First-principles data

Formula	Space group	System	Theory	Remark	Result
tetragonal AlAuNi$_{2}$	P4/mmm	using the Ni$_{2}$AuGa cell parameters	OFR2	-	average electron speed at the Fermi level 2.589 10⁵ m/s; highest spin moment of any atom 0.000 Bohr magnetons
tetragonal InNbTa$_{2}$	P4/mmm	-	WC	doubtful	average electron speed at the Fermi level 3.461 10⁵ m/s
orthorhombic ordered YIn$_{0.5}$Ga$_{0.5}$	Amm2	-	optB88-vdW	doubtful	average electron speed at the Fermi level 2.783 10⁵ m/s
tetragonal ordered Ta$_{0.5}$Nb$_{0.5}$Mn	P4/mmm	using the HfNbMn$_{2}$ cell parameters	PBEsol	doubtful	average electron speed at the Fermi level 4.404 10⁵ m/s
1T-CoTe$_{2}$	-	-	rMS-RPBEl	doubtful	average electron speed at the Fermi level 6.551 10⁵ m/s
cubic FeCrW$_{2}$	Fm-3m	-	WC	doubtful	average electron speed at the Fermi level 2.323 10⁵ m/s
TiGe	Cmcm	-	LDA	doubtful	average electron speed at the Fermi level 2.588 10⁵ m/s
rhombohedral Ag	R-3m	-	WC	doubtful	average electron speed at the Fermi level 13.03 10⁵ m/s
tetragonal Zn$_{3}$Hf	P4/mmm	-	r2SCAN	doubtful	average electron speed at the Fermi level 7.099 10⁵ m/s
tetragonal CuAl$_{2}$W	P4/mmm	-	HSE06	doubtful	average electron speed at the Fermi level 8.024 10⁵ m/s
tetragonal Ca$_{2}$SrSi	P4/mmm	-	HSE12s	-	average electron speed at the Fermi level 3.678 10⁵ m/s; arithmetic mean of the Voigt and Reuss shear moduli 15.78 GPa; Hill Young's modulus E$_{H}$ 38.54 GPa; C$_{11}$ 54.43 GPa; C$_{12}$ 0.44 GPa; C$_{13}$ 14.65 GPa
tetragonal PdAu	I4$_{1}$/amd	using the PtPd cell parameters	HSE06	doubtful	average electron speed at the Fermi level 7.606 10⁵ m/s
V2MoIr	Fm-3m	-	SG4	doubtful	average electron speed at the Fermi level 3.022 10⁵ m/s
cubic InAuAg$_{2}$	F-43m	-	HSE06	doubtful	average electron speed at the Fermi level 15.30 10⁵ m/s
orthorhombic GaCuW$_{2}$	Pmmm	-	MS2	doubtful	average electron speed at the Fermi level 5.323 10⁵ m/s
L12 CdPt$_{3}$	-	-	HISS+SOC	doubtful	average electron speed at the Fermi level 4.777 10⁵ m/s